Calculated properties

MgCdZn2S3Te (Pmm2) (1 + 1 superlattice) was studied in DFT-PBE, where its volume equals 24.5 A^3/atom.

Within DFT (LDA), KNaLi2Te2 (Pccm) (superlattice period 2 + 2) is found to have a volume of 25.5 A^3/atom.

Within MACE-MPA-0 (machine-learned potential), InAlSbAs (P3m1) (superlattice period 1 + 1) is found to have a volume of 29.4 A^3/atom.

Within DFT-PBE, Nb6IrAu (Pm-3) (superlattice period 1 + 1) is found to have a volume of 17.6 A^3/atom.

Within DFT (LDA), Sn2Ge2SSe3 (Pm) (2 + 2 superlattice) is found to have a volume of 23.1 A^3/atom.

Within DFT-PBEsol, InGaAl2N4 (Pm) (superlattice period 2 + 2) is found to have a volume of 11.8 A^3/atom.

Within DFT-PBE, LiCuF2 (P63/mmc) is found to have a volume of 9.9 A^3/atom.

Ga2NAs (Pmn21) was studied in PET-OMAD-S (machine-learned potential), where its volume equals 16.2 A^3/atom.

ZrSiN2O (Cc) was studied in SevenNet-l3i5 (machine-learned potential), where its volume equals 15.7 A^3/atom.

Within Stillinger-Weber (force field), CdHgSeTe (R3m) is found to have a volume of 30.7 A^3/atom.

Li2F (P-3m1) was studied in DFT-PBEsol, where its volume equals 11.8 A^3/atom.

Cd2Hg2SeSTe2 (Pmm2) (superlattice period 1 + 1) was studied in Stillinger-Weber (force field), where its volume equals 29.9 A^3/atom.